Computed values

crystal & symmetry & case & theory & EA (semi-local DFT) [eV] & semilocal IP [eV] \\
\hline
AgZn₂AlSe₄ & I-42m, No. 121 & (110) surface plane & r²SCAN+rVV10 & 4.26 & 5.93 \\
Tl₂TeI₄ & I4/mmm, No. 139 & (101) surface plane & r²SCAN+rVV10 & 4.05 & 5.31 \\
chalcopyrite ZnSiP2 & I-42d & (110) surface & r²SCAN+rVV10 & 4.14 & 5.64 \\